A Zr atom occupying an Y lattice site (ZrY) in yttrium aluminum garnet (YAG) was studied in HSE, where its d_NN(Zr–O) at q = +1 equals 2.18 angstrom, its Zr off-site displacement, q = +1 equals 0.00 angstrom, its d_NN(Zr–O) at q = 0 equals 2.26 angstrom, its Zr off-site displacement, q = 0 equals 0.00 angstrom, its d_NN(Zr–O) at q = -1 equals 2.29 angstrom and its Zr off-site displacement, q = -1 equals 0.06 angstrom.